Computed values

[RPBE//r²SCAN+rVV10] O-covered Al(110) at a coverage of 1.1 O atoms/nm², starting from the clean surface, reaction H2O(g) → O(surface) + H2(g), 0.90 nm² slab cell (remark: r2SCAN+rVV10 missed its lab check): mean reaction energy (from zero up to this coverage) = -1.22 eV